First-principles data

crystal & space group & system & functional & result \\
\hline
rutile GeO2 & P4_2/mnm & - & LAK & mh* (harmonic average over directions) 1.339 m₀ \\
SrCaTi2O6 & I-42m & - & HSE06 hybrid DFT & theoretical lowest direct band-gap energy E_dir 3.624 eV \\
TiGeCSi & P3m1 & - & rev-vdW-DF2 & density of electronic states g(E) within roughly 0.2 eV on either side of the Fermi level 0.135 states/eV per atom \\
TiNbB2 & P4/mmm & on the lattice of TiNbC2 & DFT-LDA & density of electronic states g(E) within roughly 0.2 eV on either side of the Fermi level 0.306 states/eV per atom; average band velocity magnitude at EF 7.361 10⁵ m/s \\
SiZr5N6 & C2/m & - & PET-MAD-S 1.6 (machine-learned potential) & K0 215 GPa \\
Mg2ZnO3 & P-3m1 & -2.4% biaxial strain in the (0001) plane & PET-OMat-S (machine-learned potential) & volume 9.5 A^3/atom \\
Pd6GeSi2 & P-6 & +1.5% (0001) biaxial strain & DFT (PBE) & volume 14.8 A^3/atom \\
Os & P63/mmc & +2% biaxial strain in the (11-20) plane & DFT (PBEsol) & density of electronic states g(E) within roughly 0.2 eV on either side of the Fermi level 0.623 states/eV per atom; average band velocity magnitude at EF 7.697 10⁵ m/s; E(ε) − E(0) 31.37 meV/atom; mean biaxial stress (tension positive) 17.39 GPa \\